DFT results

HSE06 gives oxygen vacancy with 2 incorporated hydrogen atoms near the interface of amorphous Al2O3 on amorphous InGaZnO4 (2.0 Å into the a-Al2O3 from interface 2) (remark: one site in one model; a lower structure may be missing; the passivant doesn't stay bonded at the defect; includes a wider rearrangement of the stack; an unsure charge correction; its depth differs with its charge; not checked against measurements) a binding energy (positive if bound) relative to 2 separate atoms of interstitial H 5.2 Å into the amorphous Al2O3, Fermi level at the VBM of amorphous InGaZnO4 of -0.51 eV, a BE (positive if bound) vs. 2 separate interstitial H 5.2 Å into a-Al2O3, E_F at the a-InGaZnO4 gap centre of -0.51 eV and a H binding energy, positive when bound, referenced to 2 separate H_i 5.2 Å into a-Al2O3, E_F at the CBM of a-InGaZnO4 of -0.51 eV.